DFT results

RbCaP3O9 (space group P-6c2) by r²SCAN -> electron effective mass in the ab plane 0.53 mₑ, electron m* (∥ c) 0.57 mₑ
CsK2Mg3H9 (space group R-3m) by r²SCAN -> electron effective mass in the ab plane 0.40 mₑ, electron m* (∥ c) 0.52 mₑ
NaY(SeO3)2 (space group Pna21) by r²SCAN -> me*[100] 2.8 mₑ, electron effective mass along the b axis 3.1 mₑ, electron m* (∥ c) 3.3 mₑ
CsCuNpTe3 (space group Cmcm) by r2SCAN+rVV10 -> me*[100] 2.4 mₑ, electron m* (∥ c) 4.7 mₑ, electron effective mass along the b axis 10 mₑ
Mg2RuO4 (space group P4122) by r²SCAN -> electron m* (∥ c) 12 mₑ
La2NBr2F (space group Ibam) by r²SCAN -> me*[100] 0.58 mₑ, electron m* (∥ c) 0.59 mₑ, electron effective mass along the b axis 1.2 mₑ
C12H8N4O9 (space group P-1) by r2SCAN+rVV10 -> me* at 9° from b 4.8 mₑ, mn* at 10° to the bc-plane normal 5.5 mₑ, electron effective mass me* at 2° from the (001) normal 37 mₑ
Li3SrCrN3 (space group R-3) by r²SCAN -> electron effective mass in the ab plane 4.8 mₑ, electron m* (∥ c) 9.5 mₑ